Calculated properties

MgAgCuIn in F-43m / PBEsol / bulk modulus K 88 GPa
BaHfP2 in R-3m / PBEsol / min. optical phonon freq. at Γ (imag. as negative) 88.18 1/cm
K2Tl3InCl6 in C2, on the lattice of K2Tl3InBr6 / DD-RSH-CAM+SOC / computed band gap E$_g$ 4.73 eV
Pb$_3$Cl$_3$I$_2$Br in R3, no. 146 / HSE06+BSE / RI at 589 nm (incl. excitons) 2.556
MgIn$_2$Se$_4$ in P-42m, no. 111 / rSCAN (remark: doubtful: it includes the strain energy of another functional's geometry) / formation enthalpy -0.92 eV/atom
Y$_6$WO$_{12}$ in R-3, no. 148, uniaxial strain ε = +1.2% along [0001] / PET-MAD-S 1.6 (machine-learned potential) / strain energy 1.252 meV atom⁻¹ / uniaxial stress (+ tensile, − compressive) 2.461 GPa
HfTi$_5$Fe$_4$Ni$_2$ in I4/mmm, no. 139 / AM05 / DOS within ~0.4 eV of E$_F$ 0.961 states/eV per atom
ordered Na$_{0.8}$Cs$_{0.2}$I in Immm, no. 71 / PET-MAD-S 1.6 (machine-learned potential) / formation enthalpy -1.61 eV/atom
C15 NbCr$_2$ in Fd-3m, no. 227, +1% isotropic strain within the (001) plane / PBEsol / min. optical phonon freq. at Γ (imag. as negative) 190.3 1/cm
K2TlInCl8 in I-4 / PET-MAD-S 1.6 (machine-learned potential) / formation enthalpy -1.55 eV/atom
Rh$_4$Ni in I4/m, no. 87, at 2.5 gigapascals / HSE03 / min. optical phonon freq. at Γ (imag. as negative) 146.3 1/cm
TaNb$_5$ in Cmmm, no. 65 / MS1 / DOS within ~0.2 eV of E$_F$ 1.457 states/eV per atom
MgZnCdHgSe$_4$ in I-4, no. 82 / PBEsol / computed band gap E$_g$ 0.67 eV
TiTaCu$_2$ in P-6m2, no. 187 / optB88-vdW (remark: doubtful: it includes the strain energy of another functional's geometry) / formation enthalpy 0.18 eV/atom
La4Pd2Zn2BC in I4/mmm, +2.4% uniaxial strain along [100], other dimensions held / r2SCAN / avg. NN distance r$_{NN}$ 2.506 Å / shortest B–X distance (X in the first shell) 1.942 Å / d$_{max}$ from B to its first coordination shell 1.942 Å
ordered Mg$_{0.5}$Hg$_{0.5}$S in R-3m, no. 166 / LDA / directional harmonic mean hole mass ⟨1/m$_h$*⟩⁻¹ 0.720 m₀ / C$_{11}$ 64.21 GPa / C$_{12}$ 39.69 GPa / C$_{13}$ 44.53 GPa / C$_{33}$ 246.7 GPa
Hf$_4$CuZnN$_2$ in P-6m2, no. 187, fixed Hf$_4$AuZnN$_2$ cell / r2SCAN / DOS within ~0.2 eV of E$_F$ 0.540 states/eV per atom
Co$_3$AgC in Pm-3m, no. 221 / HSEsol (remark: doubtful) / min. optical phonon freq. at Γ (imag. as negative) 150.0 1/cm
Cu7Ag in Fm-3m / EAM (force field) (remark: without LO-TO splitting) / highest phonon wavenumber at q = 0 (without LO–TO splitting) 263 1/cm
Al$_4$PN$_3$ in P-43m, no. 215 / LAK / directional harmonic mean hole mass ⟨1/m$_h$*⟩⁻¹ 0.644 m₀ / energy relative to the composition-weighted average of AlP and AlN in their F-43m forms 306.4 meV atom⁻¹
ordered Zn$_{0.5}$Hg$_{0.5}$Se in Cmmm, no. 65 / Stillinger-Weber (force field) / volume 27.6 A^3/atom
In$_4$AlGaP$_2$Sb$_4$ in P1, no. 1 / HSE06 / directional harmonic mean hole mass ⟨1/m$_h$*⟩⁻¹ 0.121 m₀ / energy relative to the composition-weighted average of In$_2$AlPSb$_2$ and In$_2$GaPSb$_2$ in their Cm forms 0.287 meV atom⁻¹
PtTeF$_2$ in P2$_1$/m, no. 11 / rev-vdW-DF2 / average electron effective mass 0.42 m₀
Al3PAs2 in I-4m2, +2% biaxial strain in the (001) plane, other dimensions held / r2SCAN / avg. NN distance r$_{NN}$ 2.452 Å / shortest As–X distance (X in the first shell) 2.478 Å / d$_{max}$ from As to its first coordination shell 2.479 Å
CsCl-type IrAl, +2.25% isotropic strain within the (110) plane / PBEsol / DOS within ~0.2 eV of E$_F$ 0.321 states/eV per atom / mean Fermi velocity ⟨v$_F$⟩ 3.516 10⁵ m/s / strain energy 17.07 meV atom⁻¹ / average in-plane normal stress (+ tensile, − compressive) 8.540 GPa
cubic CaFeO3 in Pm-3m, on the lattice of SrFeO3 / r2SCAN / min. optical phonon freq. at Γ (imag. as negative) 61.49 1/cm
ordered AlSb$_{0.25}$As$_{0.75}$ in P2$_1$, no. 4 / PBEsol / formation enthalpy -0.23 eV/atom
V4RhAu3 in I4/mmm, on the lattice of Ta4RhAu3 / r2SCAN / electron spin polarization in an energy window around E$_F$ 32.82 % / maximum spin magnetic moment on a single atom 1.902 Bohr magnetons
Cd$_5$SSe$_3$Te in R3m, no. 160, at 8 gigapascals / optB86b-vdW (remark: doubtful: the gap is so narrow that the bands may be crossed or inverted) / computed min. direct gap 0.054 eV
MoPt in Pmma, no. 51 / MS-PBEl / volume 14.9 A^3/atom
Co$_2$Ni$_2$GeSi in P4mm, no. 99 / SOGGA / DOS within ~0.2 eV of E$_F$ 1.170 states/eV per atom / electron spin polarization in an energy window around E$_F$ -34.27 % / maximum spin magnetic moment on a single atom 0.310 Bohr magnetons
In$_2$BAlSb$_2$P$_2$ in P1, no. 1 / HSE06 / computed band gap E$_g$ 0.95 eV